Calculated properties

Compound  Space group  Case  Theory  Result
orthorhombic AgCuIn2  Pmmm, no. 47  -  GGA-PBEsol  density of states N(E) averaged over approximately EF ± 0.2 eV 0.308 states/eV per atom; average Fermi velocity 10.35 10⁵ m/s
tetragonal La2FeAlO6  P4/mmm, no. 123  6 GPa  TPSS  density of states N(E) averaged over approximately EF ± 0.2 eV 0.248 states/eV per atom; spin polarisation of the electronic states near the Fermi level -58.04 %